DFT results

rhombohedral Zn$_4$HgTe$_5$ in R3m, No. 160 was studied in MACE-MPA-0 (machine-learned potential) (remark: without LO-TO splitting), where its ω$_{max}$(Γ) equals 178 cm-1.